First-principles data

The (100) surface plane of chalcopyrite ZnGeAs<sub>2</sub> (I-42d) was studied in r²SCAN, where its surface formation energy equals 0.8 J/m².

The (20-3) surface plane of Mn<sub>6</sub>Fe<sub>7</sub> (C2/m) was studied in r²SCAN, where its surface formation energy equals 2.3 J/m².

Within r2SCAN+rVV10, the (010) surface of InTeS (P21/c) is found to have a surface formation energy of 0.4 J/m².

Within r²SCAN, the (013) surface of Ti5Sn (P21/m) is found to have a surface formation energy of 1.7 J/m².

The (110) surface plane of Ti<sub>5</sub>Te<sub>4</sub> (I4/m) was studied in r²SCAN, where its surface formation energy equals 0.3 J/m².

The (331) surface plane of MnCu<sub>4</sub>Sn (F-43m) was studied in r²SCAN, where its surface formation energy equals 1.5 J/m².

The (010) surface plane of Mn<sub>3</sub>Ni<sub>5</sub> (Cmmm) was studied in r2SCAN+rVV10, where its surface formation energy equals 2.6 J/m².

The (210) surface plane of MoMnP (Pnma) was studied in r²SCAN, where its surface formation energy equals 1.5 J/m².

Within r2SCAN+rVV10, the (101) surface plane of AgAlSnSe<sub>4</sub> (I-4) is found to have a surface formation energy of 0.6 J/m².

Within r²SCAN, the (10-10) surface plane of Co<sub>2</sub>Al (P-3m1) is found to have a surface formation energy of 2.5 J/m².

Within r²SCAN, the (211) surface of chalcopyrite ZnGeP2 (I-42d) is found to have a surface formation energy of 1.0 J/m².

The (10-1) surface plane of Sr<sub>3</sub>B<sub>2</sub>S<sub>6</sub> (C2/c) was studied in r²SCAN, where its surface formation energy equals 0.4 J/m².

The (112) surface plane of In<sub>2</sub>AsP (P-4m2) was studied in r²SCAN, where its surface formation energy equals 0.6 J/m².

Within r²SCAN, the (110) surface plane of half-Heusler LiGaSi is found to have a surface formation energy of 1.1 J/m².

The (110) surface plane of Sc<sub>4</sub>FeAl<sub>3</sub> (P4/mmm) was studied in r²SCAN, where its surface formation energy equals 1.5 J/m².

Within r2SCAN+rVV10, the (110) surface plane of Hg<sub>3</sub>S<sub>2</sub>F<sub>2</sub> (I2<sub>1</sub>3) (remark: may be polar) is found to have a surface formation energy of 0.7 J/m².

Within r²SCAN, the (111) surface of spinel MgV2O4 (Fd-3m) is found to have a surface formation energy of 1.8 J/m².

The (110) surface plane of Y<sub>3</sub>Pt (Pnma) was studied in r²SCAN, where its surface formation energy equals 1.2 J/m².

Within r²SCAN, the (110) surface plane of Mn<sub>9</sub>Fe<sub>4</sub>Ga<sub>11</sub> (Cmmm) is found to have a surface formation energy of 1.3 J/m².

The (01-12) surface plane of Sc<sub>3</sub>ZnGa<sub>2</sub> (P-3m1) was studied in r²SCAN, where its surface formation energy equals 1.5 J/m².

The (01-12) surface plane of R-phase BiFeO<sub>3</sub> was studied in r2SCAN+U, where its surface formation energy equals 0.7 J/m².

Within r²SCAN, the (110) surface plane of CsHSeO<sub>4</sub> (P2<sub>1</sub>/c) is found to have a surface formation energy of 0.2 J/m².

Within r²SCAN, the (301) surface plane of Fe<sub>8</sub>Pt (I4/mmm) is found to have a surface formation energy of 2.4 J/m².

The (102) surface plane of BaPd<sub>2</sub>In (Pnma) was studied in r²SCAN, where its surface formation energy equals 0.7 J/m².